DFT results

Task: estimate the r2SCAN+rVV10 with HSE06 band edges result for a platinum interstitial in 1T-hafnium disulfide (in the growth that favours it most, with chemical potentials relative to the elements of -0.26 eV for Pt) (remark: a lower state may be missing; not converged with the cell's size; not checked against measurements).
Answer: formation energy with Fermi level at valence band top (charge +4) -1.03 eV and formation energy with Fermi level at valence band top (charge +3) -0.79 eV

Task: estimate the one-shot HSE06 on r2SCAN+rVV10 orbitals and geometries result for an M-phase (P21/c) ZrO2 (-111) film with 6 layers of metal ions and vacuum on both sides (bare, doped with 2 Dy for Zr and 1 O vacancy per 44 Å² cell, dopants in the second cation layer) (remark: not checked against measurements; includes a move of the O vacancy to the surface).
Answer: solution energy (taking up bixbyite Dy2O3 and giving off monoclinic ZrO2) 0.162 eV per Dy

Q: What does PBEsol ΔSCF on r2SCAN+rVV10 geometries give for a surface Ta atom (bonded to 9 Ta, and to N of the adsorbate; 0.1 Å above the adsorbate-free surface's top heavy atom) beside reacted NO (split into N (on Ta) and O (on Ta)) on uncovered (110) face of tantalum (coverage 0.81 per nm²) (remark: other products may be lower)?
A: The core-level Ta 4f7/2 binding energy (from the Fermi level, calibrated to one measured line) is 22.02 eV and the core-level Ta 4f7/2 binding-energy shift (relative to the substrate's own line) is 0.45 eV.

Q: What does TASK on r2SCAN+rVV10 geometries give for a short-circuited W(110)/wurtzite Al0.67Sc0.33N(0001)/W(110) capacitor (8 cation planes thick, ordered alloy with zigzag chains of the rarer cation, bcc W strained to fit the film, abrupt single-domain model, with 1/3 N added for each outermost cation at its top interface) (remark: not checked against measurements)?
A: The difference between the polarities in the two interfaces' mean electron barrier (polarized up minus down) is -0.12 eV.